First-principles data

Crystal, System, Functional, Remark, Result
aqueous cleavage of the Si-O bond of SiF3-OSi(CH3)3 (a cluster model of a silylated oxide or low-k film) by water, "3 additional explicit water molecules, pure water, associative mechanism", ωB97M-V/SMD//B3LYP-D4, this method missed its lab check; a lower path may exist, "Gibbs free energy barrier at 25 °C (largest rise from the reactants or any preceding minimum) 65.3 kJ/mol; log10 k (Eyring, per bond, k in s⁻¹, 25 °C, pure water) 1.4"
*CH2NCH2 → *CH2NCH + *H over Cu(111), -, rev-vdW-DF2, -, "C–H distance in the transition state, breaking bond 1.62 angstrom; ν‡ (magnitude of the imaginary frequency, fixed slab) 791 cm⁻¹; net atomic Bader charges summed over the adsorbate in the transition state -0.30 e; ZPVE correction to the forward barrier height -0.20 eV"